Calculated properties

crystal; symmetry; case; method; remark; apparent activation energy for a-axis diffusion by the Al vacancy mechanism at 300 °C, vacancy formation plus migration [eV]; total effective diffusion barrier (formation + migration) for Al_i along [100] at 300 °C [eV]
orthorhombic Al₆Re; Cmcm, No. 63; Re-rich by 0.2 at.%; PBEsol + dilute-defect thermodynamics; the same calculation in r2SCAN missed its lab check on diffusion in compounds; 1.75; 2.19